## V5Ge in Cmmm, (010) surface, 12.2 Å film
HSE06 results
theoretical band-gap energy: 0.00 eV

## Fe4RhPd4 intermetallic in I4/mmm, no. 139
HSE06 results
theoretical band-gap energy: 0.00 eV

## Be2CuGaS4 (beryllium copper gallium sulfide) in I-42m, no. 121
PBEsol results
theoretical band-gap energy: 2.12 eV

## Ta3IrRh2 intermetallic in P4/mmm, no. 123, (101)-oriented surface, d_slab = 11.0 Å
HSE06 results
theoretical band-gap energy: 0.00 eV

## Sc6As2SeS3 in C2, no. 5
AM05 results
theoretical band-gap energy: 0.00 eV

## Ca3Y intermetallic in P4/nmm, no. 129, (101)-oriented surface, d_slab = 11.1 Å
WC results
theoretical band-gap energy: 0.00 eV

## Pr2Pt2In in P4/mbm
HSE06 results
theoretical band-gap energy: 0.00 eV

## Fe5Si (iron silicide) in P-3m1, no. 164, (10-10)-oriented surface, d_slab = 6.8 Å
r2SCAN results
theoretical band-gap energy: 0.00 eV